Computed values

Q: What does r²SCAN-L give for substitutional bismuth on the antimony site (site 2 of 2) in tetragonal Mg2NaCsSb2 (P4mm) (on 1 of 8 sublattice sites)?
A: The calculated widest gap near the Fermi level is 1.053 eV and the calculated gap between filled and empty levels is 1.053 eV.

Task: estimate the rVV10 result for substitutional aluminum in fcc Ag (on 1 of 27 sublattice sites) (remark: doubtful).
Answer: density of states within about 0.4 eV of the Fermi level 0.318 states/eV per atom

Q: What does HISS give for the (0001) face of rhombohedral Pt3Te8 (R-3) (d_slab = 7.2 Å)?
A: The density of states within about 0.2 eV of the Fermi level is 0.284 states/eV per atom.

Task: estimate the SOGGA11 result for cubic Co16RuFe3Zr4 (P-43m).
Answer: net moment 1.21 μB per atom

Task: estimate the r²SCAN+D3(BJ)-ATM result for AsSBr (P21/m).
Answer: volume 25.8 Å³ per atom

Task: estimate the HSE06 result for the (001) face of monoclinic AlCsSe2 (C2/c) (d_slab = 11.1 Å).
Answer: calculated band gap 3.51 eV

Q: What does WC give for cubic Ga4Co8Nb3Ta (Pm-3m) (remark: doubtful: it includes the strain energy of another functional's geometry)?
A: The energy of formation is -0.36 eV per atom.

Task: estimate the r2SCAN result for a neutral manganese vacancy (next to 7 Co and 1 Ni) in orthorhombic NiCo5Mn6 (Immm) (relative to the pure elements, supercell of 24 atoms).
Answer: defect formation energy 3.21 eV

Q: What does HISS give for Rh substituting for Co in AgCoF4 (P2/m) (1 in 4) (remark: doubtful)?
A: The calculated widest gap near the Fermi level is 2.254 eV.

Task: estimate the r2SCAN result for the (101) face of tetragonal Pd2Pt4Mg2B (I4/mmm) (d_slab = 18.6 Å).
Answer: mean distance to the nearest neighbour 2.238 Å, distance between the film's outermost nuclei 16.46 Å and shortest distance between two atoms 2.048 Å

Q: What does MS-B86bl give for the (110) face of orthorhombic MgBaH4 (Cmcm) (d_slab = 3.9 Å)?
A: The ionization potential is 4.69 eV.

Q: What does r²SCAN+rVV10 give for Te substituting for Cl (2-fold site) in TaOCl2Br (C2/m) (1 in 12)?
A: The net spin moment of the cell is 1 μB and the largest spin moment on one atom is 0.604 μB.